1. otherwise H-terminated Al₀.₂₅Ga₀.₇₅N(0001), reaction Mg(C5H5)2(g) + NH2* → NH(MgC5H5)* + C5H6(g) (exchange with a surface group; the two bonds swap partners) at a surface Ga atom, H-covered to 0.75 monolayer, next to an H-covered Ga, 1.04 nm² periodic surface cell: r2SCAN+rVV10 (remark: one random arrangement of the alloy; the saddle covers only a later part of the step; the surface rearranged as it relaxed) Mg-N distance at the transition state (a bond that the reaction forms) 2.01 Å, C-H distance at the transition state (a bond that the reaction forms) 1.25 Å, Mg-C distance at the transition state (a bond that the reaction breaks, shortest of 5) 3.24 Å, Mg-C distance at the transition state (a bond that the reaction breaks, longest of 5) 4.33 Å, N-H distance at the transition state (a bond that the reaction breaks) 1.66 Å, lower bound on the transition state's imaginary frequency 599 cm-1